First-principles data

Within PBE+D3(BJ), a nanosheet of Ga$_2$TeSe (P$\bar{3}$m1) (1-layer) is found to have a formation energy of -0.4 eV/atom.
BeCd5 (R32) was studied in PBEsol, where its formation energy equals 0.2 eV/atom.
HfZrB4 (Immm) was studied in LDA (remark: doubtful: it includes the strain energy of another functional's geometry), where its formation energy equals -1.1 eV/atom.
Al$_2$CS (P3m1) was studied in LDA (remark: doubtful: it includes the strain energy of another functional's geometry), where its formation energy equals -0.5 eV/atom.
WRuP$_2$ (Pmn2$_1$) was studied in PET-MAD-S 1.6 (machine-learned potential), where its formation energy equals -0.4 eV/atom.
Within r2SCAN, CoNiAs2 (P-3m1) is found to have a formation energy of -0.2 eV/atom.
Hg$_2$SSe (Cm) was studied in PBEsol (remark: doubtful), where its formation energy equals -0.2 eV/atom.
Within LDA, In$_8$SeS$_5$ (P2/m) is found to have a formation energy of -0.5 eV/atom.
Within PBE, potassium peroxide (P$\bar{6}$2m) is found to have a formation energy of -1.0 eV/atom. As measured, K2O2 (Cmce) has a formation enthalpy of -496 kJ/mol, or -1.29 eV/atom (298 K).
Within LDA, CdZnS$_2$ (R3m) is found to have a formation energy of -0.8 eV/atom.
Zn3SSeTe (Cm) was studied in PET-MAD-S 1.6+D3(BJ) (machine-learned potential), where its formation energy equals -0.8 eV/atom.
thortveitite-type indium germanate (C2/m) was studied in SevenNet-l3i5 (machine-learned potential), where its formation energy equals -1.6 eV/atom.
Within PBE, La$_2$Hf$_3$CN$_4$ (R$\bar{3}$m) (remark: doubtful: it includes the strain energy of another functional's geometry) is found to have a formation energy of -1.6 eV/atom.
SnSi$_2$CGe$_2$ (Cm) was studied in SCAN (remark: doubtful: it includes the strain energy of another functional's geometry), where its formation energy equals 0.4 eV/atom.
A nanosheet of AlNbN$_2$Br$_2$ (Pm) (1-layer) was studied in vdW-DF-cx, where its formation energy equals -1.1 eV/atom.
V$_2$RhCoGe$_2$ (Pmn2$_1$) was studied in PBE (remark: doubtful: it includes the strain energy of another functional's geometry), where its formation energy equals -0.3 eV/atom.
PbSbAsO$_6$ (P$\bar{3}$1c) was studied in SevenNet-l3i5 (machine-learned potential), where its formation energy equals -1.3 eV/atom.
Within PBE, InGa$_3$Sb$_3$As (Amm2) is found to have a formation energy of -0.2 eV/atom.
Within PBEsol, Mn2InB2 (Cmmm) is found to have a formation energy of -0.2 eV/atom.
Within PBE, CdHg$_3$Sb$_4$S$_8$Cl$_4$ (Pm) is found to have a formation energy of -0.4 eV/atom.
Within r2SCAN, manganese arsenide (Pnma) (remark: doubtful: it includes the strain energy of another functional's geometry) is found to have a formation energy of -0.3 eV/atom. Experimentally, MnAs (P63/mmc) has a formation enthalpy of -56.9 kJ/mol (298.15 K).
Within PBE, rock-salt lutetium bismuthide is found to have a formation energy of -0.7 eV/atom.
Ca$_3$S$_2$Se (P$\bar{6}$m2) was studied in r2SCAN, where its formation energy equals -2.3 eV/atom.
Within r2SCAN+rVV10, Sc$_2$TaNbRu$_4$Si$_4$ (Pm) (remark: doubtful: it includes the strain energy of another functional's geometry) is found to have a formation energy of -0.8 eV/atom.
ZnCdSnO$_4$ (Pmc2$_1$) was studied in RPBE (remark: doubtful: it includes the strain energy of another functional's geometry), where its formation energy equals -1.2 eV/atom.
Within r2SCAN, InGa$_3$As$_2$Sb$_2$ (Fmm2) is found to have a formation energy of -0.3 eV/atom.
A nanosheet of HfZrSn$_2$N$_4$Cl$_4$ was studied in BLYP, where its formation energy equals -0.9 eV/atom.
Within PET-MAD-S 1.6 (machine-learned potential), MgPbSSe (R3m) is found to have a formation energy of -1.1 eV/atom.
NbSn$_2$S$_4$Se$_2$ (Cm) was studied in r2SCAN (remark: doubtful: it includes the strain energy of another functional's geometry), where its formation energy equals -0.6 eV/atom.
Within RPBE, InGaAlAs$_3$ (Imm2) (remark: doubtful: it includes the strain energy of another functional's geometry) is found to have a formation energy of -0.3 eV/atom.
TaNb$_2$P$_3$ (C2) was studied in PBE, where its formation energy equals -1.0 eV/atom.
MoSeTe (Pm) was studied in LDA (remark: doubtful: it includes the strain energy of another functional's geometry), where its formation energy equals -0.4 eV/atom.